| Crystal | Space group | System | Functional | Result |
|---|---|---|---|---|
| AlAuSn | #12 | - | r²SCAN | ρλ along the worst axis 20.5 ×10⁻¹⁶ Ω m² |
| fluckite (CaMn(HAsO4)2·2H2O) | - | - | r²SCAN+U+rVV10 | As 4p electron count per atom (filled states) 1.2; arsenic 4p band centre (filled states only, valence band top at zero) -5.99 eV; O 2p electron count per atom (filled states) 5.0; oxygen 2p band centre (filled states only, valence band top at zero) -4.05 eV |
| Ba3SSr | #221 | - | r²SCAN+rVV10 | volume 51.1 Å³ per atom |
| B2Ir2Pr | #70 | - | r²SCAN | R at λ = 450 nm 44 %; R at λ = 550 nm 38 %; R at λ = 633 nm 36 %; R at λ = 650 nm 36 % |
| NaNb2O4(PO4) | P212121 | - | HSE | theoretical minimum direct band gap 4.10 eV; theoretical band gap including spin-orbit coupling 3.94 eV |
| GaLa6Ru2 | #12 | - | r²SCAN | dNN(La–Ru) 2.45 angstrom; dNN(La–Ga) 3.15 angstrom |
| Al3MnPd2Ti3 | #189 | - | r²SCAN | Vzz(Ti) 0.87 ×10²¹ V/m²; ηQ(Ti) 0.85; magnitude of e²qQ/h at the Ti site 5.19 MHz; max. NQR freq. (Ti) 1.03 MHz; Vzz(Mn) 1.03 ×10²¹ V/m²; ηQ(Mn) 0.00 |
| AlMoO6Sb | #163 | - | HSE | theoretical electronic band gap 1.91 eV |
| Tl2HgPuS4 | P2/m | - | r²SCAN+rVV10 shifted to the HSE06 gap | n(589 nm) at 16° from the a axis 3.12; refractive index along the b axis at 589 nm 3.40; RI at 589 nm (35° from the c axis) 3.62 |
| C12H12N4O3 | #2 | - | r²SCAN+rVV10 | bandgap pressure coefficient αP -74.6 meV/GPa; theoretical ∂Eg/∂(ln V) 1.13 eV; theoretical direct-gap volume deformation potential aV 0.98 eV; K 15.1 GPa |
| melilite-type Eu2MnO7Si2 | - | 151Eu Mössbauer resonance | r²SCAN | chemical isomer shift of europium with respect to EuF3 -14.3 mm/s; e²qQ for Eu -16.15 mm/s; Vzz(Eu) -12.9 ×10²¹ V/m²; ηQ(Eu) 0.34 |
| B2CaO6Pb | #148 | - | r²SCAN | ΔEf -2.35 eV atom⁻¹ |